Calculated properties

wurtzite GaN [P63mc], defect pair of substitutional Ca on the Ga site and substitutional Mg on the Ga site, charge -1, spin 1/2, about Cs symmetry, nucleus: N with 4 Ga at 1.93 to 1.97 Å, 2.9 Å from the atom with the most spin, mean of 2 alike by HSE06 → p-orbital spin population in the atom's PAW sphere 0.035 electrons
amorphous oxide of Ga and Zn in the atomic ratio 1:2, Zn atom (bonded to 4 O; 2.60 Å from the defect) at interstitial H (charge -1; as a hydroxyl; nearest metals Zn at 2.2 Å, Zn at 2.4 Å, Zn at 2.5 Å, Zn at 2.6 Å and Zn at 2.7 Å) by r²SCAN (remark: such values missed their lab check; a learned potential made the glass; metals trap two of the electrons, and in HSE06 such forms are almost never as stable as charge +1; includes a lasting rearrangement of the glass) → C_Q(⁶⁷Zn) 35.8 MHz, asymmetry parameter η of the electric field gradient tensor 0.29
the reaction H2* → 2 H* on Ru(10-15) precovered with 1.8 chd per nm², 1.69 nm² cell, chd: 1,3-cyclohexadiene by rev-vdW-DF2 (remark: not checked against measurements; an adsorbed state may be short-lived; it may split as it lands) → ΔE_rxn (species adsorbed separately) -0.73 eV
tetragonal NbAl3 [I4/mmm], vacancy-mediated migration of Be, on Al's site, paired with a vacancy of Al, rich limits set by the pure elements or spontaneous vacancies, ignoring other compounds by RPBE on r2SCAN geometries (remark: the same calculation in r2SCAN missed its lab check; diffusion in real samples may be far faster) → activation energy of diffusion with equilibrium vacancies, Nb-rich 2.74 eV, activation energy of diffusion with equilibrium vacancies, Al-rich 3.30 eV
intermediate in the aqueous cleavage of the Si-O bond of Si(OSiH3)(OH)2-OH (a cluster model of SiO2) by HO2⁻ (keeping its O-O bond), 3 further explicit waters, etchant at 1 mol/L, associative path; at this point: adduct by ωB97M-V/SMD//B3LYP-D4 → Wiberg index of the scissile Si–O bond to the leaving group 0.69, IAO partial charge of the central Si 1.85 e, IAO charge on the leaving O -0.92 e
aqueous oxidation of the Si-Si bond of SiF3-SiF3 (a cluster model of silicon) by peracetic acid, 3 further explicit waters, etchant at 1 mol/L, multistep oxidation by ωB97M-V/C-PCM//B3LYP-D4 (remark: this method missed its lab check) → Gibbs energy of the fourth intermediate relative to the separated reactants (with the bond whole, 25 °C) -1.6 kJ/mol, Gibbs energy of the fifth transition state relative to the separated reactants (2 Si-O bonds form, Si-Si breaks and O-O breaks, 25 °C) 16.7 kJ/mol, G(product complex) − G(separated reactants) at 25 °C -584.9 kJ mol⁻¹
interstitial O near the Al2SiO5/GaN(0001) interface, 4.6 Å into the amorphous Al2SiO5 from interface 2, the N face, (000-1), of GaN against Al2SiO5, bonded to 2 Al + 1 O at charge 0, bonded to 2 Al at charge -2 by TASK (remark: one site in one model; shallow levels aren't counted; includes a wider rearrangement of the stack; the defect moves or rebonds away from this site; its depth differs with its charge) → stable charge state q at EF = EV (GaN) 0.00 e, q(EF = E_CBM), GaN -2 e
nitrided SiO2 on the polar faces of 4H-SiC, O atom (bonded to 2 Si at 1.64 to 1.65 Å with an angle of 133°; 1.5 Å from the defect's centre; 0.9 Å into the amorphous SiO2 from the interface at the Si face (0001) of 4H-SiC) at an O vacancy with added H (charge -1; 1.6 Å into the amorphous SiO2 from the interface at the Si face (0001) of 4H-SiC) in a stack by HSE06 ΔSCF (remark: atoms' shifts narrowly missed their lab check; one small model of the interface; a lower structure may be missing) → core-level shift (CLS) of O 1s from its mean binding energy inside the pristine (defect-free) amorphous SiO2 -1.32 eV
AsH3 on clean β-Si3N4(0001), coverage 0.67 per nm², reacted: split into AsH (on N and Si), H (on Si) and H (on N), 2 As-H bonds opened by r2SCAN+rVV10 (remark: not checked against measurements; the surface is metastable, as it has a lower form; other products may be lower) → reactive adsorption energy E_ads vs. gas-phase adsorbate (more negative = stronger binding) -3.67 eV
alpha-quartz GeO2, substitutional Ti on the Ge site, charge +1, spin 1/2, about C1 symmetry, nucleus: Ti with 4 O at 1.76 to 1.99 Å, part of the defect, 1.99 Å from the atom with the most spin by r2SCAN on HSE06 geometries (remark: transition-metal guests' couplings missed their lab check; a lower, rearranged state exists; much of the isotropic part may be the PAW potential's error; the orbital term is left out, and may be large; in a test radical the isotropic part was over 25% off the all-electron value) → isotropic part of the ⁴⁷Ti hyperfine tensor 9.16 MHz
TiSi2 [Cmcm], Os migration by the vacancy mechanism, on Ti's site, paired with a vacancy of Ti, axes a < c < b, rich limits set by the pure elements or spontaneous vacancies, ignoring other compounds by r²SCAN (remark: this method missed its lab check; an upper bound; diffusion in real samples may be far faster) → activation energy of diffusion with equilibrium vacancies, Ti-rich 6.82 eV, activation energy of diffusion with equilibrium vacancies, Si-rich 5.42 eV
F-terminated Si(111) (one F per top Si atom) with 6.9 F per nm² additionally adsorbed, reaction HF(g) → F(surface) + 1/2 H2(g), 1.15 nm² cell by r2SCAN+rVV10 (remark: this method missed its lab check on metals; a rebuilt layer, which a real surface needn't reach) → cumulative average reaction energy up to this coverage, starting from zero -1.15 eV
ZnO (wurtzite), Be content 8.33% of cation sites, (0001) film at +1% biaxial strain, one quasi-random Zn44Be4O48 cell, lowest unconstrained path found for polarization reversal in 48 formula units by r2SCAN+rVV10 → average volume per cation in the transition-state structure 22.94 Å3, c/a at the transition state 1.602, calculated E_gap (at the transition state) 1.45 eV
3C-GaP, substitutional Os on the Ga site, charge 0, spin 1/2, about C3v symmetry, nucleus: P with 4 Ga at 2.36 Å, 6.0 Å from the atom with the most spin, mean of 3 alike by HSE06 (remark: the isotropic part lacks core polarization) → ³¹P Fermi contact hyperfine constant 56.9 MHz, ³¹P anisotropic hyperfine coupling constant b (A∥ = a + 2b) 6.03 MHz
amorphous oxide of In and Zn in the atomic ratio 1:1, In atom (bonded to 6 O at 2.08 to 2.32 Å), defect-free, quenched sample 5 by LAK on r2SCAN geometries (remark: such values missed their lab check, which had only other elements; a learned potential made the glass) → ¹¹⁵In nuclear quadrupole coupling constant (C_Q) -179 MHz
4H-SiC, defect pair of substitutional vanadium on the Si site and a Si vacancy defect, on the hexagonal site of Si and the quasi-cubic site of Si, net spin 2 μB at charge -1 and 1 μB at charge -2 by HISS (remark: the spin is unsure; this method missed its lab check) → (-1/-2) defect level above the top of the valence band 2.65 eV, (-1/-2) defect level below the bottom of the conduction band 1.03 eV
amorphous In-Ga-Zn oxide (In:Ga:Zn = 10:1:1), O atom (bonded to 4 In; 2.92 Å from the defect) at an O vacancy holding one H (charge -1; as H on metal; the missing O was bonded to 3 In; nearest metals In at 1.8 Å, In at 2.2 Å, In at 2.2 Å, In at 2.9 Å and In at 3.6 Å) by r²SCAN (remark: not checked against measurements; a learned potential made the glass; it may ionize in a larger cell; metals trap two of the electrons, and in HSE06 such forms are almost never as stable as charge +1; without the cell's charged background, about 0.2 eV higher per unit of positive charge; with the core hole its sign may differ) → initial-state chemical shift of the O 1s binding energy from its mean in the defect-free film 0.00 eV, initial-state oxygen 1s core-electron binding energy minus that of the same atom without the defect -0.14 eV
amorphous SiO2 with 4.1 OH per nm², Sb atom (in ClSb; bonded to Cl, and to 2 O of the surface) of the adsorbed product of the step O-H* + O-SbCl2* → (O)2SbCl* + HCl (earlier: SbCl3 binds at O-H and loses Cl as HCl), coverage 0.69 per nm² by r2SCAN on r2SCAN+rVV10 geometries (remark: one small patch, and a learned potential made the glass; the surface is metastable, as it has a lower form; the product may have lower forms) → ground-state Bader charge of Sb 1.90 e
amorphous In-Ga-Zn-O (In:Ga:Zn = 1:3:6), In atom (bonded to 6 O; 3.71 Å from the defect) at interstitial H (charge +1; as a hydroxyl; nearest metals Zn at 2.4 Å, Zn at 2.4 Å, Zn at 2.5 Å, Ga at 2.6 Å and Zn at 2.6 Å) by HSE06 on r2SCAN geometries (remark: such values missed their lab check, which had only other elements; a learned potential made the glass) → ¹¹⁵In nuclear quadrupole coupling constant (C_Q) -309 MHz
amorphous oxide of In and Zn in the atomic ratio 5:1, O atom (bonded to 4 In; 3.03 Å from the defect) at an O vacancy (charge +2; the missing O was bonded to 4 In; nearest metals In at 2.4 Å, In at 2.4 Å, In at 2.5 Å, In at 2.6 Å and Zn at 3.7 Å) by HSE06 on r2SCAN geometries (remark: such values missed their lab check; a learned potential made the glass) → oxygen-17 quadrupolar coupling C_Q 3.43 MHz
amorphous Ga-Zn oxide (Ga:Zn = 1:1), O atom (bonded to 3 Ga; 3.18 Å from the defect) at an O vacancy (charge 0; the missing O was bonded to 2 Ga and 1 Zn; nearest metals Ga at 1.5 Å, Ga at 1.7 Å, Zn at 2.5 Å, Ga at 3.5 Å and Ga at 3.8 Å) by r²SCAN (remark: not checked against measurements; a learned potential made the glass; with the core hole its sign may differ) → initial-state chemical shift of the O 1s binding energy from its mean in the defect-free film 0.11 eV, initial-state oxygen 1s core-electron binding energy minus that of the same atom without the defect 0.06 eV
α-Al2O3, defect pair of substitutional Ge on the Al site and substitutional Hf on the Al site, in its lowest form at each charge by HSE06 (remark: the supercell may bias an open shell's anisotropy; a charge isn't stable at this strain; not checked against measurements) → ε(-1/-2) − E_VBM at -2% biaxial (001) strain 7.191 eV
fifth transition state in the aqueous cleavage of the Si-O bond of SiF3-OSn(OH)3 (a cluster model of a silicate of Sn) by HF2⁻, 3 further explicit waters, etchant at 1 mol/L, associative path; at this point: Si-O breaks by ωB97M-V/SMD//B3LYP-D4 → Wiberg index of the scissile Si–O bond to the leaving group 0.07, IAO partial charge of the central Si 2.04 e, IAO charge on the leaving O -0.92 e
initially bare W(100), after adsorbing 2.5 F per nm², 0.80 nm² cell by RPBE//r2SCAN+rVV10 (remark: r2SCAN+rVV10 missed its lab check on level shifts; r2SCAN+rVV10's magnetism here may be an artefact) → Φ 4.60 eV, work function change upon surface modification 0.43 eV